r2SCAN+rVV10 predicts that PtY6Te5 (C2/m) has a plasma frequency of 1.28 eV, a rms Fermi velocity of 2.76 ×10⁵ m/s, a resistivity times mean free path of 92.0 ×10⁻¹⁶ Ω m², a lowest plasma frequency of 1.21 eV, a highest plasma frequency of 1.35 eV and a resistivity times mean free path along best axis of 82.2 ×10⁻¹⁶ Ω m².
HSE06 gives C20H15AuN2Sn (C2/c) a calculated band gap of 4.85 eV.
HSE06 gives Bi6SnTe10 (R-3m) a calculated least direct gap of 0.80 eV, a calculated band gap with spin-orbit coupling of 0.09 eV and a calculated least direct gap with spin-orbit coupling of 0.10 eV.
r2SCAN+U predicts that InMn2O5 (Pbam) has an elastic constant (C11) of 158 GPa, an elastic constant (C12) of 168 GPa, an elastic constant (C13) of 87.4 GPa, an elastic constant (C22) of 301 GPa, an elastic constant (C23) of 137 GPa and an elastic constant (C33) of 362 GPa.
r2SCAN+rVV10 predicts that Ga2SnGeS6 (Fdd2) has an electrons per atom (filled shells, Ge 4s) of 1.2, a band centre from the valence band top (filled shells, Ge 4s) of -10.32 eV, an electrons per atom (filled shells, Ge 4p) of 2.1, an electrons per atom (filled shells, S 3p) of 4.5 and a band centre from the valence band top (filled shells, S 3p) of -2.59 eV.
HSE06 gives Ba3IrC3N3 (P63/m) a calculated least direct gap of 1.71 eV, a calculated band gap with spin-orbit coupling of 1.14 eV and a calculated least direct gap with spin-orbit coupling of 1.72 eV.
r2SCAN+U predicts that RhFeMgO4 (P4122) has a mean electron mass of 3.90 m_e.
HSE06 gives Ir6La4O19 (I23) a calculated least direct gap of 0.74 eV.
r2SCAN predicts that BaIrGe (P213) has a nearest neighbours (Ir–Ge) of 2.42 Å and a nearest neighbours (Ba–Ir) of 3.05 Å.
r2SCAN+rVV10 predicts that AuMgRbSe2 (Cmme) has a volume of 27.6 Å³/atom.
r2SCAN+U+rVV10 predicts that N2H8Cu3P4O12F4 (P21/c) has a largest spin moment within a sphere of 0.77 μB, a mean spin splitting in the top 1 eV of filled states of 0.014 eV, a mean spin splitting in the bottom 1 eV of empty states of 0.003 eV and a best other order less best altermagnet of 0.0 meV per magnetic atom.
r2SCAN+U shifted to the HSE06 gap gives W2CrYO8 (P2/c) a refractive index at long wavelengths of 2.59, an electronic permittivity of 6.69, a refractive index at 589 nm of 2.24, a birefringence at long wavelengths of 0.217, a birefringence at 589 nm of 0.770 and an onset of direct absorption at 1 per μm of 0.95 eV.